According to optB86b-vdW, an antiparallel bilayer of MoS2 sliding from AbA BaB to AbA CbC stacking (stacking written from the bottom layer up, anion sites capitalized) (remark: not checked against measurements; this method probably binds layers somewhat too strongly) has a binding energy between AbA BaB-stacked layers of 25.15 meV Å⁻², an interlayer slip barrier from AbA BaB stacking of 21.46 meV per unit cell, a sliding energy barrier per unit area from AbA BaB stacking of 2.480 meV Å⁻² and an interlayer sliding barrier starting from AbA CbC stacking of 5.89 meV per unit cell.

According to rev-vdW-DF2, a van der Waals stack of 5 WSe2 sheets in the order AbA, BcB, AbA, CaC, AbA (stacking written from the bottom layer up, anion sites capitalized) (remark: not checked against measurements; sensitive to the choice of valence shells) has a per-interface interlayer cohesive energy of 22.47 meV Å⁻².

According to rev-vdW-DF2, a 4-layer stack of WS2 in AbA BcB AbA BaB stacking (sites lettered from the bottom, anions in capitals) (remark: not checked against measurements; this method probably binds layers somewhat too strongly) has a per-interface interlayer cohesive energy of 22.61 meV Å⁻².

According to optB86b-vdW, R-type 2L-BN in a sliding-induced stacking transition from Ab Bc to Ab Ca (+2% equibiaxial strain, bottom-up stacking notation, uppercase anions) (remark: not checked against measurements; this method probably binds layers somewhat too strongly) has an interlayer binding energy Eb of 23.66 meV Å⁻², a barrier to relative in-plane translation of the layers of 4.84 meV per unit cell and an activation energy per unit area for layer sliding of 0.852 meV Å⁻².

At the optB86b-vdW level, a 4-layer stack of H-MoTe2 in AbA BcB AbA BaB stacking (stacking written from the bottom layer up, anion sites capitalized) (remark: not checked against measurements; sensitive to the choice of valence shells) shows a per-interface interlayer cohesive energy of 25.30 meV Å⁻².